Simulation summary

| Formula | Space group | Case | Theory | Remark | Result |
|---|---|---|---|---|---|
| Ca1 Sb2 Sc1 | I4/mmm, no. 139 | - | HSE | doubtful: it includes the strain energy of another functional's geometry | E_form -0.80 eV/atom |
| MgCd2Ni2O5 | Cm | - | GGA-PBEsol | - | E_form -1.12 eV/atom |
| Ag2 Ca3 Ir2 N2 Sr1 | Pmma, no. 51 | - | r2SCAN+SOC | - | N(E) within ~0.4 eV of EF 0.377 states/eV per atom; configurational energy (Fmmm ordering taken as zero) -5.640 meV atom⁻¹ |
| Ca3Sb2P | P-62m | - | r²SCAN | - | E_form -1.13 eV/atom |
| Cd12 V1 | Im-3, no. 204 | - | TM | - | N(E) within ~0.4 eV of EF 0.468 states/eV per atom; near-EF spin polarization 12.66 %; largest single-site spin moment (m_max) 2.416 Bohr magnetons |
| WNi2Ga | P4/mmm | - | MS2 | - | N(E) within ~0.2 eV of EF 0.784 states/eV per atom; mean Fermi velocity ⟨vF⟩ 4.043 10⁵ m/s |
| Cr1 Ir3 | Pm-3m, no. 221 | uniaxially strained by +0.75% along [111] | TPSS | - | magnetic moment per atom 0.30 μB per atom |
| Hf1 I2 S2 | P-1, no. 2 | lattice parameters set to HfSe2I2 values | revM06 | - | theoretical band gap 3.97 eV |